Computed values

* CNH on the Si-terminated (110) surface of Mo₃Si: rev-vdW-DF2 total net Bader charge summed over the adsorbate atoms -0.24 e, ΔΦ (after minus before adsorption) at one adsorbate per 1.35 nm² -0.45 eV, top harmonic vibrational frequency of the adsorbed species 3612 cm-1
* EtCpH adsorbed on hydroxylated α-Al2O3(0001), with 15.3 bridging OH per nm², non-dissociative adsorption, θ = 0.73 nm⁻²: r²SCAN+rVV10 q_ads (Bader, net) 0.03 e, adsorbate-induced shift of the vacuum level 0.00 eV
* CH₂CHC(ads) on Co(0001): rev-vdW-DF2 total net Bader charge summed over the adsorbate atoms -0.73 e, ΔΦ (after minus before adsorption) at one adsorbate per 0.85 nm² -0.54 eV, top harmonic vibrational frequency of the adsorbed species 3039 cm-1
* Mo(CO)₆ on mono-Cl-terminated Si(100)-(2×1), both dimer atoms carrying one Cl each, non-dissociative adsorption, θ = 0.85 nm⁻²: r²SCAN+rVV10 q_ads (Bader, net) -0.01 e, adsorbate-induced shift of the vacuum level 0.01 eV
* Mo(C₆H₆)₂ on low-cristobalite SiO₂(101) with OSiMe3 and OH densities of 2.4 and 2.4 per nm², respectively, non-dissociative adsorption, θ = 0.61 nm⁻²: r²SCAN+rVV10 (remark: one of several forms of this termination) q_ads (Bader, net) 0.01 e, adsorbate-induced shift of the vacuum level -0.09 eV
* SiH₃Cl on H-covered Ru(0001) (θ_H = 1 ML, fcc hollows), non-dissociative adsorption, θ = 0.99 nm⁻²: r²SCAN+rVV10 q_ads (Bader, net) -0.01 e, adsorption-induced work function change -0.12 eV
* CO adsorbed on chlorinated rutile TiO2(110), with 2.6 terminal Cl and 2.6 bridging Cl per nm², coverage 0.87 per nm², intact: r²SCAN+rVV10 q_ads (Bader, net) 0.01 e, adsorbate-induced shift of the vacuum level -0.12 eV
* NO/Si-terminated CoSi₂(111) with an Co precoverage of 2.7 nm⁻², surface cell area 1.12 nm²: rev-vdW-DF2 (remark: the program warned about an electronic state) total net Bader charge summed over the adsorbate atoms -0.28 e, work function change upon adsorption, ΔΦ 0.07 eV, top harmonic vibrational frequency of the adsorbed species 1815 cm-1
* HfCp(NMe2)3 adsorbed on Ir(111), with a quarter layer of O in fcc hollows (2×2), non-dissociative adsorption, θ = 0.98 nm⁻²: r²SCAN+rVV10 q_ads (Bader, net) 0.80 e, adsorption-induced work function change -1.67 eV
* AlCl₃ on amorphous Si₃N₄ with fluorine at 4.3 per nm² and NH at 4.3 per nm², non-dissociative adsorption, θ = 0.86 nm⁻²: r²SCAN+rVV10 (remark: one small patch, and a learned potential made the glass; the surface is metastable, as it has a lower form) q_ads (Bader, net) 0.01 e, adsorbate-induced shift of the vacuum level 1.41 eV
* H* on Mo(110) with 7.1 pre-adsorbed CO* per nm², surface cell area 1.12 nm²: rev-vdW-DF2 total net Bader charge summed over the adsorbate atoms -0.41 e, work function change upon adsorption, ΔΦ -0.06 eV, top harmonic vibrational frequency of the adsorbed species 1244 cm-1
* CHCHCHCHCH bound to the silicon-terminated (10-11) face of hexagonal-phase MoSi₂: rev-vdW-DF2 total net Bader charge summed over the adsorbate atoms -2.08 e, ΔΦ (after minus before adsorption) at one adsorbate per 1.07 nm² -0.66 eV, top harmonic vibrational frequency of the adsorbed species 3083 cm-1
* Hf(NMe2)4 adsorbed on bare β-Ga2O3(010), non-dissociative adsorption, θ = 0.73 nm⁻²: r²SCAN+rVV10 (remark: partly dissociated, with a bond stretched by over 18%; the surface is metastable, as it has a lower form; a bond of the surface opens) q_ads (Bader, net) 0.40 e, adsorbate-induced shift of the vacuum level -1.43 eV
* atomic H adsorbed on Al/Ni-terminated NiAl(110) precovered with 2.4 (Cp) per nm², 1.64 nm² cell: rev-vdW-DF2 (remark: the search may have missed a lower arrangement of the layer) total net Bader charge summed over the adsorbate atoms -0.46 e, work function change upon adsorption, ΔΦ -0.01 eV, top harmonic vibrational frequency of the adsorbed species 1126 cm-1
* Hf(N(CH3)2)2N adsorbed on Hf/N-terminated HfN(100): rev-vdW-DF2 total net Bader charge summed over the adsorbate atoms -0.92 e, ΔΦ (after minus before adsorption) at one adsorbate per 1.03 nm² 0.00 eV, top harmonic vibrational frequency of the adsorbed species 3024 cm-1
* CH3C(CH2)NCCHN adsorbed on Ni-terminated δ-Ni2Si(100) (axes b < a < c): rev-vdW-DF2 total net Bader charge summed over the adsorbate atoms -1.10 e, ΔΦ (after minus before adsorption) at one adsorbate per 1.05 nm² -0.45 eV, top harmonic vibrational frequency of the adsorbed species 3108 cm-1
* NH₂NH(ads) on Rh(211): rev-vdW-DF2 total net Bader charge summed over the adsorbate atoms -0.17 e, ΔΦ (after minus before adsorption) at one adsorbate per 1.07 nm² -0.89 eV, top harmonic vibrational frequency of the adsorbed species 3371 cm-1
* SiCl₂ adsorbed on (111)-oriented NiSi with Ni/Si termination after predeposition of 13.0 Si atoms/nm², surface cell area 1.16 nm²: rev-vdW-DF2 total net Bader charge summed over the adsorbate atoms -0.20 e, work function change upon adsorption, ΔΦ 0.35 eV, top harmonic vibrational frequency of the adsorbed species 499 cm-1
* atomic N adsorbed on Mo/N-terminated β-Mo2N(001): rev-vdW-DF2 total net Bader charge summed over the adsorbate atoms -1.25 e, ΔΦ (after minus before adsorption) at one adsorbate per 1.08 nm² 0.07 eV, top harmonic vibrational frequency of the adsorbed species 423 cm-1
* thiophene adsorbed on bare W(110), non-dissociative adsorption, θ = 0.88 nm⁻²: r²SCAN+rVV10 (remark: at best metastable, as a reacted form is lower in r2SCAN+rVV10) q_ads (Bader, net) -1.08 e, adsorption-induced work function change -0.79 eV
* Al/Ir-terminated IrAl(110) with adsorbed CH₃CCHC(CH₃)O: rev-vdW-DF2 total net Bader charge summed over the adsorbate atoms -0.85 e, ΔΦ (after minus before adsorption) at one adsorbate per 1.02 nm² -0.78 eV, top harmonic vibrational frequency of the adsorbed species 3036 cm-1
* SiH₂CH₃ on the Si-terminated (10-12) surface of TaSi₂: rev-vdW-DF2 total net Bader charge summed over the adsorbate atoms -0.41 e, ΔΦ (after minus before adsorption) at one adsorbate per 1.53 nm² -0.27 eV, top harmonic vibrational frequency of the adsorbed species 3032 cm-1
* EtOH adsorbed on bare monoclinic WO3(001), non-dissociative adsorption, θ = 0.92 nm⁻²: r²SCAN+rVV10 q_ads (Bader, net) 0.08 e, adsorbate-induced shift of the vacuum level -0.74 eV
* adsorption system of N₂O on hydroxylated Y₂O₃(111) (bixbyite), 3.1 bridging OH nm^-2, non-dissociative adsorption, θ = 0.52 nm⁻²: r²SCAN+rVV10 q_ads (Bader, net) -0.04 e, adsorbate-induced shift of the vacuum level -0.08 eV